DFT results

r²SCAN-D4//ωB97X-D3(BJ) gives the addition channel of the gas-phase MoO2Cl2 + N2H4 reaction leading to MoO(NH2NH)(OH)Cl2 (remark: not checked against measurements) a ΔH of reaction at 298 K of -38.6 kJ mol⁻¹.
r²SCAN+rVV10//PBE0-D3(BJ) predicts that the gas-phase reaction RuOF4 → RuF4 + O (remark: not checked against measurements) has a molar reaction enthalpy at 298 K of 378.5 kJ mol⁻¹.
ωB97M-V//ωB97X-D3(BJ) gives the gas-phase silylation SiCl(CH3)3 + SiH4 → CH3Si(CH3)2SiH3 + HCl (remark: not checked against measurements) a ΔH of reaction at 298 K of 124.9 kJ mol⁻¹, a Δ_rG(100 °C, 1 bar) of 121.0 kJ mol⁻¹, a Δ_rG(200 °C, 1 bar) of 120.0 kJ mol⁻¹, a Δ_rG(300 °C, 1 bar) of 118.9 kJ mol⁻¹ and a Δ_rG(400 °C, 1 bar) of 117.8 kJ mol⁻¹.
PW6B95-D3(BJ)//ωB97X-D3(BJ) predicts that the vapor-phase conversion of Ir(CH2CHCH2)(CO)3 into IrH(CH2CHCH2)(OH)(CO)3 via H2O oxidative addition (remark: the same calculation in ωB97M-V missed its lab check on transition metals' reaction enthalpies) has a ΔH of reaction at 298 K of 99.5 kJ mol⁻¹.
ωB97M(2)//PBE0-D3(BJ) gives the gas-phase reaction Be(OtBu)2 → Be(OH)(OtBu) + Me2C=CH2 (remark: not checked against measurements) an enthalpy change of the reaction at 298 K of 61.0 kJ mol⁻¹.
r²SCAN-D4//PBE0-D3(BJ) gives the gas-phase reaction W(OiPr)5 → W(OH)(OiPr)4 + propene (remark: not checked against measurements) an enthalpy change of the reaction at 298 K of 71.2 kJ mol⁻¹.
r²SCAN-D4//PBE0-D3(BJ) predicts that the gas-phase reaction RuCl3 + H2 → RuHCl2 + HCl (remark: not checked against measurements) has an enthalpy change of the reaction at 298 K of 30.8 kJ mol⁻¹.
r²SCAN-D4//PBE0-D3(BJ) predicts that the gas-phase reaction SiH3(OCH2CF3) → SiH2 + CF3CH2OH (remark: not checked against measurements) has an enthalpy change of the reaction at 298 K of 325.1 kJ mol⁻¹.
ωB97M-V//ωB97X-D3(BJ) gives the gas-phase formation of IrClF5 and SiH2ClF from IrF6 and SiH2Cl2 via ligand exchange (remark: not checked against measurements; strong spin-orbit coupling is left out) a ΔH of reaction at 298 K of -74.1 kJ mol⁻¹, a Δ_rG(100 °C, 1 bar) of -81.8 kJ mol⁻¹, a Δ_rG(200 °C, 1 bar) of -83.8 kJ mol⁻¹, a Δ_rG(300 °C, 1 bar) of -85.8 kJ mol⁻¹ and a Δ_rG(400 °C, 1 bar) of -87.8 kJ mol⁻¹.
r²SCAN-D4//PBE0-D3(BJ) predicts that the gas-phase reaction CH2CHCHCH2 → CH2CHCCH + H2 (remark: not checked against measurements) has a molar reaction enthalpy at 298 K of 191.1 kJ mol⁻¹.
CCSD(T)//PBE0-D3(BJ) gives the gas-phase reaction Al(OtBu)3 + HF → AlF(OtBu)2 + tBuOH (remark: not checked against measurements) an enthalpy change of the reaction at 298 K of -40.4 kJ mol⁻¹.
ωB97M-V//PBE0-D3(BJ) predicts that the gas-phase reaction Rh(MeCp)(CO)2 + H2 → RhH(CO)2 + MeCpH (remark: not checked against measurements) has an enthalpy change of the reaction at 298 K of 169.6 kJ mol⁻¹, a free energy change ΔG for the reaction at 298 K, 1 bar of 147 kJ mol⁻¹, a free energy change ΔG for the reaction at 500 K, 1 bar of 131 kJ mol⁻¹ and a free energy change ΔG for the reaction at 700 K, 1 bar of 116 kJ mol⁻¹.
CCSD(T)//PBE0-D3(BJ) gives the gas-phase reaction TeH(OEt) → TeH(OH) + C2H4 (remark: not checked against measurements) an enthalpy change of the reaction at 298 K of 60.0 kJ mol⁻¹.
r²SCAN-D4//PBE0-D3(BJ) gives the gas-phase reaction Ti(C5Me5)Et3 → Ti(C5Me5)HEt2 + C2H4 (remark: not checked against measurements) an enthalpy change of the reaction at 298 K of 107.2 kJ mol⁻¹.
ωB97M-V//ωB97X-D3(BJ) gives the gas-phase formation of TiHBr3 and Al(CH3)2Br from TiBr4 and AlH(CH3)2 via ligand exchange (remark: not checked against measurements) a ΔH of reaction at 298 K of -9.9 kJ mol⁻¹, a Δ_rG(100 °C, 1 bar) of -17.7 kJ mol⁻¹, a Δ_rG(200 °C, 1 bar) of -20.2 kJ mol⁻¹, a Δ_rG(300 °C, 1 bar) of -22.8 kJ mol⁻¹ and a Δ_rG(400 °C, 1 bar) of -25.4 kJ mol⁻¹.
CCSD(T)//ωB97X-D3(BJ) predicts that the gas-phase silylation reaction Rh(CH2CHCH2)(CO)2 + SiH4 → Rh(SiH3)(CO)2 + CH3CHCH2 (remark: not checked against measurements) has a ΔH of reaction at 298 K of 63.5 kJ mol⁻¹.
CCSD(T)//ωB97X-D3(BJ) gives the gas-phase insertion BCl3 + SiF2 → BCl2SiClF2 a ΔH of reaction at 298 K of -141.9 kJ mol⁻¹.
r²SCAN-D4//PBE0-D3(BJ) predicts that the gas-phase reaction InCl2(OEt) → InHCl2 + MeCHO (remark: not checked against measurements) has an enthalpy change of the reaction at 298 K of 77.2 kJ mol⁻¹.
CCSD(T)//PBE0-D3(BJ) gives the gas-phase reaction SiH3(hmds) → SiH2 + SiMe3(NHSiMe3) (hmds: bis(trimethylsilyl)amido) (remark: not checked against measurements) an enthalpy change of the reaction at 298 K of 278.6 kJ mol⁻¹.
PBE0-D3(BJ) predicts that the gas-phase reaction In(NEt2)3 + H2S → In(NEt2)2(SH) + HNEt2 (remark: not checked against measurements) has an enthalpy change of the reaction at 298 K of -89.9 kJ mol⁻¹ and a reaction entropy at a temperature of 298 K and a pressure of 1 bar of 36 J/(mol K).
PBE0-D3(BJ)//ωB97X-D3(BJ) predicts that the gas-phase protolysis MoH2Cp2 + HCOOH → MoH2(HCOO)Cp + CpH (remark: the same calculation in ωB97M-V missed its lab check on transition metals' reaction enthalpies; a ground state's spin is unsure) has a ΔH of reaction at 298 K of 155.5 kJ mol⁻¹.
ωB97M(2)//PBE0-D3(BJ) predicts that the gas-phase reaction Al(C2H5)Br2 → AlHBr2 + C2H4 (remark: the same calculation in ωB97M-V missed its lab check) has a molar reaction enthalpy at 298 K of 130.9 kJ mol⁻¹.
r²SCAN-D4//PBE0-D3(BJ) gives the gas-phase reaction InEt → InH + C2H4 (remark: not checked against measurements) an enthalpy change of the reaction at 298 K of 107.4 kJ mol⁻¹.
RPBE//PBE0-D3(BJ) predicts that the gas-phase reaction Zn(C2H5)(acac) → Zn(acac) + C2H5 (acac: acetylacetonate) (remark: not checked against measurements) has a molar reaction enthalpy at 298 K of 246.2 kJ mol⁻¹.